Calculated properties

Compound; Symmetry; Case; Method; Remark; Result; experiment
CsTl2TaSe4; I-42m; -; GAM; -; "hole mass (harmonic mean over directions) 1.293 m_e; elastic constant C11 38.46 GPa; elastic constant C12 6.22 GPa; elastic constant C13 5.94 GPa; elastic constant C33 23.76 GPa"; -
alpha-SnSe; Pnma; +3.38% shear strain between [010] and [001]; GLLB-SC; -; hole mass (harmonic mean over directions) 0.343 m_e; unstrained SnSe (orthorhombic, Pnma): hole mass = 0.15 m_e (density-of-states)
MgLa2HfO6; R-3; lattice fixed to that of MgLa2GeO6; GGA-PBEsol; -; hole mass (harmonic mean over directions) 1.030 m_e; -
Ba2BiI; R-3m; -; r2SCAN+rVV10; -; hole mass (harmonic mean over directions) 0.575 m_e; -
Rb2MgCdF6; Fm-3m; -1% equibiaxial strain in (001); HLE16; doubtful; hole mass (harmonic mean over directions) 4.588 m_e; -
1T-PtS2; P-3m1; -; rev-vdW-DF2; doubtful: the gap is so narrow that the bands may be inverted; hole mass (harmonic mean over directions) 0.609 m_e; -
Si2H7NS; Cc; -; r2SCAN+rVV10; doubtful; hole mass (harmonic mean over directions) 1.798 m_e; -
SrLi6F8; R-3; -; r²SCAN; doubtful; hole mass (harmonic mean over directions) 4.629 m_e; -
Ca4Sn2S3O5; Pm; -; WC; doubtful; hole mass (harmonic mean over directions) 0.762 m_e; -
hcp Ar; -; -; r2SCAN+rVV10; -; hole mass (harmonic mean over directions) 2.510 m_e; -
Be3HgSe4; P-43m; -; r²SCAN; -; "hole mass (harmonic mean over directions) 0.381 m_e; shear modulus (Hill average) 34.61 GPa; Young's modulus (Hill average) 89.30 GPa; elastic constant C11 106.3 GPa; elastic constant C12 53.30 GPa"; -
C7H6As2; P21; -; HSE06+D3; doubtful; hole mass (harmonic mean over directions) 2.738 m_e; -
21R-SiC; -; +4.5% shear deformation between [1-100] and [0001]; r²SCAN; -; "hole mass (harmonic mean over directions) 0.566 m_e; energy relative to the unstrained cell 11.53 meV/atom; shear stress 7.943 GPa"; unstrained SiC (6H, P63mc): hole mass = 1 m_e
NaSrPbNbO6; F-43m; -; BEEF-vdW; doubtful; hole mass (harmonic mean over directions) 1.601 m_e; -
TlBr2I; P63/mmc; -; r²SCAN; -; "hole mass (harmonic mean over directions) 1.781 m_e; elastic constant C11 9.65 GPa; elastic constant C12 8.33 GPa; elastic constant C13 12.77 GPa; elastic constant C33 25.23 GPa"; -
NaCaLuH6; P-6; -0.8% equibiaxial strain in (11-20); PBEsol+D3(BJ); doubtful; hole mass (harmonic mean over directions) 1.528 m_e; -
MgCd4S3Te2; R3m; -; r²SCAN; -; hole mass (harmonic mean over directions) 0.356 m_e; -
BaZnO2; P3121; ε_[0001] = +2%, uniaxial; GGA-PBEsol; -; "hole mass (harmonic mean over directions) 2.150 m_e; energy relative to the unstrained cell 1.542 meV/atom; uniaxial stress, positive in tension 1.641 GPa"; -
RbBrF2; R-3m; -; SCAN; -; hole mass (harmonic mean over directions) 2.717 m_e; -
BeAs2; C2/c; +1.6% equibiaxial strain in (001); GGA-PBEsol; doubtful: the gap is so narrow that the bands may be inverted; hole mass (harmonic mean over directions) 0.133 m_e; -
SrZrO3; Cmcm; -; GGA-PBEsol; doubtful; hole mass (harmonic mean over directions) 1.806 m_e; -
SnCd5SeTe5; Pm; -; r²SCAN; -; hole mass (harmonic mean over directions) 0.800 m_e; -
Na2YLaTe4; P2/m; -; vdW-DF-C09; -; hole mass (harmonic mean over directions) 0.401 m_e; -
monoclinic SrAl2O4; -; -1.5% (100) biaxial strain, out-of-plane dimension fixed; r²SCAN; doubtful; hole mass (harmonic mean over directions) 6.554 m_e; -
Ag6AsPO8; R3; -1.5% biaxial strain in the (10-10) plane; GGA-PBEsol; doubtful; hole mass (harmonic mean over directions) 2.586 m_e; -
MgCdZnHgTe4; Pmm2; -; PBEsol+D3(BJ); -; hole mass (harmonic mean over directions) 0.208 m_e; -
gamma-nitrogen (N); -; -; vdW-DF-C09; -; hole mass (harmonic mean over directions) 4.103 m_e; -
C6H16I2N2Pd; C2/c; -; r²SCAN; doubtful; hole mass (harmonic mean over directions) 2.444 m_e; -
Ge3Si3N8; R3; ε_[0001] = -1.5%, uniaxial; r²SCAN; -; "hole mass (harmonic mean over directions) 1.372 m_e; energy relative to the unstrained cell 3.332 meV/atom; uniaxial stress, positive in tension -6.810 GPa"; -
NaBaSrO6At; F-43m; -; HSE; doubtful; hole mass (harmonic mean over directions) 1.581 m_e; -
Al6Si5; R-3c; ε_[0001] = +1%, uniaxial; GGA-PBEsol; -; "hole mass (harmonic mean over directions) 0.338 m_e; energy relative to the unstrained cell 0.820 meV/atom; uniaxial stress, positive in tension 1.428 GPa"; -
PbTiO3; Amm2; -; DFT-LDA; -; hole mass (harmonic mean over directions) 0.445 m_e; -